Calculated properties

[HSE06] rhombohedral ThCdNAs (R-3m, no. 166), +1.5% uniaxial deformation along [11-20]: lowest ω_opt(Γ) (< 0 if imaginary) = 63.20 cm-1
[r2SCAN] tetragonal Nb8Ir (I4/mmm, no. 139): lowest ω_opt(Γ) (< 0 if imaginary) = 99.32 cm-1
[MACE-MPA-0 (machine-learned potential)] orthorhombic TaVIn (Imma, no. 74): lowest ω_opt(Γ) (< 0 if imaginary) = -60.10 cm-1
[r2SCAN] rhombohedral Pb3Si5Ge8 (R3m, no. 160) (remark: metallic, and in good metals electrons carry most of the heat; the lattice part leaves out scattering by electrons, so may be too high): lowest ω_opt(Γ) (< 0 if imaginary) = 23.23 cm-1, average lattice thermal conductivity at 300 K = 11.10 W m⁻¹ K⁻¹, phonon thermal conductivity perpendicular to the c-axis at 300 K = 13.99 W m⁻¹ K⁻¹, isotopically pure lattice thermal conductivity κ_pure at 300 K, averaged over x, y and z = 12.19 W m⁻¹ K⁻¹
[rev-vdW-DF2] 1T-tantalum(IV) selenide: lowest ω_opt(Γ) (< 0 if imaginary) = 150.0 cm-1
[HSE06] rhombohedral Sc2BiSe (R-3m, no. 166): lowest ω_opt(Γ) (< 0 if imaginary) = 121.0 cm-1
[PBEsol] tetragonal Cu2HgPbS4 (I-42m, no. 121), at 3 GPa: lowest ω_opt(Γ) (< 0 if imaginary) = 43.10 cm-1
[r2SCAN] orthorhombic BaAl2Se2Te2 (Cccm, no. 66), +2% [100] uniaxial strain, lateral dimensions fixed: lowest ω_opt(Γ) (< 0 if imaginary) = 28.37 cm-1, ε∞ (isotropic average) = 5.236, static refractive index n(0) averaged over directions = 2.288
[r2SCAN] CdAs2 (I4122): lowest ω_opt(Γ) (< 0 if imaginary) = 51.37 cm-1
[BEEF-vdW] tetragonal MoNi3Al2 (P4/mmm, no. 123): lowest ω_opt(Γ) (< 0 if imaginary) = 126.3 cm-1
[HSE06] trigonal AuGeAs (P3m1, no. 156): lowest ω_opt(Γ) (< 0 if imaginary) = 99.02 cm-1
[PET-OMat-S (machine-learned potential)] B2AlP2As (I-4m2): lowest ω_opt(Γ) (< 0 if imaginary) = 158.7 cm-1
[r2SCAN] LuTiSbO6 (P312): lowest ω_opt(Γ) (< 0 if imaginary) = 102.1 cm-1, ε∞ (isotropic average) = 4.418, static refractive index n(0) averaged over directions = 2.102, refractive index difference ne − no = -0.217
[EAM (force field)] L21 Co2FeAl, -2.4% uniaxial deformation along [001]: lowest ω_opt(Γ) (< 0 if imaginary) = 194.7 cm-1
[BEEF-vdW] NiAs-type RhBi (P63/mmc): lowest ω_opt(Γ) (< 0 if imaginary) = 92.00 cm-1
[PET-MAD-S 1.6 (machine-learned potential)] ScIn3GaN5 (R3m): lowest ω_opt(Γ) (< 0 if imaginary) = 54.46 cm-1
[PBEsol] rhombohedral Mg2Zn3S2Te3 (R3m, no. 160): lowest ω_opt(Γ) (< 0 if imaginary) = 24.24 cm-1
[r2SCAN] cubic Sr2GaNbO6 (Fm-3m, no. 225): lowest ω_opt(Γ) (< 0 if imaginary) = -94.80 cm-1, ε∞ (isotropic average) = 4.377, static refractive index n(0) averaged over directions = 2.092, refractive index difference ne − no = 0.000
[r2SCAN] orthorhombic TaAu (Cmme, no. 67): lowest ω_opt(Γ) (< 0 if imaginary) = 40.48 cm-1
[r²SCAN+D3(BJ)-ATM] trigonal Rb2AgRhH6 (P-3m1, no. 164), (0001) biaxial strain, ε = -4.5%: lowest ω_opt(Γ) (< 0 if imaginary) = 40.93 cm-1, ε∞ (isotropic average) = 3.656, static refractive index n(0) averaged over directions = 1.912, refractive index difference ne − no = 0.392
[HSE06] tetragonal V2Ir3 (I4/mmm, no. 139): lowest ω_opt(Γ) (< 0 if imaginary) = 69.47 cm-1
[PET-OMAD-S (machine-learned potential)] cubic Zr2RuPd (Fm-3m, no. 225): lowest ω_opt(Γ) (< 0 if imaginary) = 97.03 cm-1
[PET-MAD-S 1.6 (machine-learned potential)] rhombohedral Ra4BiP3H4 (R3m, no. 160): lowest ω_opt(Γ) (< 0 if imaginary) = 27.78 cm-1
[PBEsol] trigonal Be3CdZn2Te6 (P3m1, no. 156): lowest ω_opt(Γ) (< 0 if imaginary) = 24.46 cm-1, ε∞ (isotropic average) = 8.130, average lattice thermal conductivity at 300 K = 6.431 W m⁻¹ K⁻¹, phonon thermal conductivity perpendicular to the c-axis at 300 K = 8.172 W m⁻¹ K⁻¹, isotopically pure lattice thermal conductivity κ_pure at 300 K, averaged over x, y and z = 6.821 W m⁻¹ K⁻¹, static refractive index n(0) averaged over directions = 2.851
[r2SCAN] tetragonal Au2AgIn2Sn (P-4m2, no. 115), (001) biaxial strain, ε = -1.5%: lowest ω_opt(Γ) (< 0 if imaginary) = 38.31 cm-1
[PET-OMat-S (machine-learned potential)] monoclinic CdHg2ZnS4 (Cm, no. 8): lowest ω_opt(Γ) (< 0 if imaginary) = 24.57 cm-1
[MACE-MPA-0 (machine-learned potential)] monoclinic CoPtCu10 (C2/m, no. 12), at 1.5 GPa: lowest ω_opt(Γ) (< 0 if imaginary) = 84.25 cm-1
[r2SCAN] BaB2ZrS3O3 (P1): lowest ω_opt(Γ) (< 0 if imaginary) = 83.20 cm-1, ε∞ (isotropic average) = 4.546, static refractive index n(0) averaged over directions = 2.132
[HSE06+D3(BJ)] orthorhombic lutetium sesquisulfide (Pnma, no. 62): lowest ω_opt(Γ) (< 0 if imaginary) = 51.32 cm-1
[PBEsol] trigonal dizinc titanate (P-3m1, no. 164): lowest ω_opt(Γ) (< 0 if imaginary) = -68.96 cm-1
[r²SCAN+D3(BJ)] monoclinic ordered In1.5Al0.5S3 (Cm, no. 8): lowest ω_opt(Γ) (< 0 if imaginary) = -37.33 cm-1
[r2SCAN] tetragonal Rb2TeCl4I2 (I4/m, no. 87): lowest ω_opt(Γ) (< 0 if imaginary) = 30.90 cm-1, ε∞ (isotropic average) = 3.550, static refractive index n(0) averaged over directions = 1.884, refractive index difference ne − no = 0.270